First-principles data

| compound | symmetry | case | functional | remark | result | experimental value |
|---|---|---|---|---|---|---|
| Rb$_5$AuO$_2$Te | P4/mmm, tetragonal | on the lattice of Rb5AgO2Te | HSE06 | - | computed minimum direct energy gap 2.401 eV | - |
| Cu8SeO3 | F-43m | - | r²SCAN+D4 | - | E$_f$ -0.22 eV atom⁻¹ | - |
| Ba$_2$GeAl | R3m, rhombohedral | - | HISS | without LO-TO splitting | top zone-centre optical mode 309 cm-1 | - |
| Co$_2$CuAl | Fm$\bar{3}$m, cubic | on the lattice of Rh2CuAl | PBEsol | - | density of states within about 0.2 eV of the Fermi energy 1.425 states/eV per atom; average electron speed at the Fermi level 1.936 10⁵ m/s; degree of spin polarisation around E$_F$ -69.89 %; maximum local spin moment 0.739 μ_B | - |
| AgCuSc2S4 | I-42m | - | HSE06 | - | electron effective mass 1.41 m₀ | - |
| AuAlS$_2$ | R$\bar{3}$m, rhombohedral | - | r2SCAN | - | atomic volume 19.4 A^3/atom | - |
| LaCu$_2$Au | P4/mmm, tetragonal | on the lattice of LaPd2Au | r²SCAN+D3(BJ)-ATM+SOC | - | density of states within about 0.2 eV of the Fermi energy 0.603 states/eV per atom; average electron speed at the Fermi level 4.630 10⁵ m/s | - |
| RaBaSrSe$_3$ | C2/m, monoclinic | - | r2SCAN | doubtful | electron effective mass 0.42 m₀ | - |
| fcc Al | - | -3.6% uniaxial strain along [111], other dimensions held | PBEsol | - | phonon-limited basal-plane resistivity at 300 K 2.024 μΩ-cm; c-axis resistivity due to electron-phonon scattering at 300 K 2.204 μΩ-cm; electron-phonon interaction constant lambda 0.365; electronic mean free path at T = 300 K 26.18 nm | unstrained Al (Fm-3m): resistivity 2.7 μΩ cm, electron–phonon coupling constant 0.4 (approximate); unstrained Al (fcc, Fm-3m): resistivity 2.6 μΩ cm (273 K) |
| NaSc2BiO6 | R3 | at 16 GPa | HSE06 | - | volume change -9.724 % | - |
| Y$_2$Mn$_2$CoCuGe$_4$ | C222, orthorhombic | - | r²SCAN+rVV10 | - | atomic volume 16.9 A^3/atom | - |
| AlNbO4 | Cmmm | - | HSE06 | - | atomic volume 10.2 A^3/atom | - |
| SrCaAu$_2$Zn | Imm2, orthorhombic | -1% uniaxial strain along [001] | PBEsol | without LO-TO splitting | top zone-centre optical mode 168 cm-1 | - |
| TaTi$_2$Ru | P4/mmm, tetragonal | on the lattice of ZrTi2Ru | WC+SOC | - | density of states within about 0.2 eV of the Fermi energy 0.936 states/eV per atom; average electron speed at the Fermi level 3.251 10⁵ m/s | - |
| MoCuAl$_2$ | P4/mmm, tetragonal | - | EAM (force field) | doubtful: it relaxed to a cell whose proportions differ from the given one's by over 8%; without LO-TO splitting | top zone-centre optical mode 288 cm-1 | - |
| In$_3$Ga$_3$Sb$_2$P$_4$ | Cm, monoclinic | +1.6% biaxial strain in the (001) plane | vdW-DF3-opt1 | - | computed E$_g$ 0.00 eV | - |
| Na3MnH6 | R-3 | - | PET-OMat-S (machine-learned potential) | - | E$_f$ -0.14 eV atom⁻¹ | - |
| BaScAu$_2$ | P4/mmm, tetragonal | - | LAK | - | density of states within about 0.2 eV of the Fermi energy 0.898 states/eV per atom; average electron speed at the Fermi level 3.898 10⁵ m/s | - |
| ordered Hf$_{0.5}$Ti$_{0.5}$Al$_2$ | F$\bar{4}$3m, cubic | - | r2SCAN | - | density of states within about 0.2 eV of the Fermi energy 0.338 states/eV per atom; ρ$_{0λ}$ averaged over transport directions 70.18 10⁻¹⁶ Ω m² | - |
| SrZn$_2$SnGe | I4mm, tetragonal | - | PBEsol | - | E$_f$ -0.35 eV atom⁻¹ | - |
| CdMg$_2$SeTe$_2$ | C222, orthorhombic | - | SevenNet-l3i5 (machine-learned potential) | - | E$_f$ -0.73 eV atom⁻¹ | - |
| ordered WSe$_{1.5}$Te$_{0.5}$ | P3m1, trigonal | -3% biaxial strain in the (0001) plane | HSE06 | - | computed minimum direct energy gap 1.874 eV | - |
| MgScCu$_2$ | Fm$\bar{3}$m, cubic | - | HSE06 | - | E$_f$ -0.21 eV atom⁻¹ | - |
| FeNi$_5$ | P$\bar{6}$2m, hexagonal | - | r2SCAN | - | atomic volume 10.7 A^3/atom | - |